DFT results

Within MACE-MPA-0 (machine-learned potential), GeSc2TiO6 (R3, rhombohedral) is found to have an E_form of -2.96 eV per atom.